Calculated properties

r2SCAN run on MgCd5S5Se (P3m1), Sb substituting for Se, 1 in 4 finished: lattice constant a = 4.165 Å, lattice constant c = 20.53 Å, mean distance from the doped site to its 4 nearest neighbours = 2.739 Å, change in volume per atom = 0.755 %